DFT results

mBEEF gives a GeSi₅(0 1 0) slab in P2₁/m, No. 11 (7.7-Å-thick slab passivated with hydrogen) an ionisation energy of 5.20 eV.

HISS predicts that the (010) surface of MoRhP in Pnma (3.9 Å film) has a calculated E_gap of 0.00 eV.

r2SCAN+rVV10 gives a neutral Na monovacancy (site 2 of 2) in Na₃MoCl₆ in P3̄1c, No. 163 (40-atom supercell, referenced to the pure elements) an E_f of 3.62 eV.

LDA gives the (110) surface of TiCrIrZn in F-43m (4.3 Å film) a workfunction of 4.54 eV.